{"compound": "rhodium deposition on a Rh(111) substrate by thermal ALD with sequential Rh(CpEt)(CO)2 and NH3 exposures", "system": "doses: 10 Pa for 2 s then 100 Pa for 10 s, with 5 s purges", "method": "a mean-field microkinetic model on RPBE//rev-vdW-DF2 (worse than guessing on published processes)", "remark": "this model missed its lab check; the model has no sink for the precursor's carbon, so any that stays limits growth; unlimited, CVD-like growth from an endless supply of gas, with solid C favoured; may be a numerical spike", "net GPC (Rh, 100 °C) [atoms/nm²]": 3.7}